Computed values

According to binary-encounter-Bethe (BEB) theory on Hartree-Fock orbitals with an ωB97M-V threshold, gaseous Ni(vtms)(CO)3 (name: tricarbonyl(vinyltrimethylsilane)nickel) (remark: not checked against measurements; its ionization threshold is unsure) has a total cross section for ionization by electron impact at 8 eV of 0.0329 Å², a total cross section for ionization by electron impact at 10 eV of 0.235 Å², a total cross section for ionization by electron impact at 12 eV of 0.625 Å², a total cross section for ionization by electron impact at 15 eV of 1.96 Å², a total cross section for ionization by electron impact at 20 eV of 6.35 Å² and a total cross section for ionization by electron impact at 30 eV of 14.5 Å².